DFT results

r²SCAN on HSE06 geometries gives F on O's site next to Sc on Hf's site in HfZrO4 [Pc] (polar orthorhombic phase, Hf and Zr in alternate (001) planes, charge -1, spin 1/2, on the O site with 2 Hf and 1 Zr at a mean 2.11 Å, about C1 symmetry, nucleus: Sc with 6 O at 2.11 to 2.34 Å and 1 F at 2.13 Å, part of the defect, 3.97 Å from the atom with the most spin) (remark: transition-metal guests' couplings missed their lab check) an a_iso(⁴⁵Sc) of 0.59 MHz and a (A∥ − a_iso)/2 for the ⁴⁵Sc nucleus of 0.28 MHz.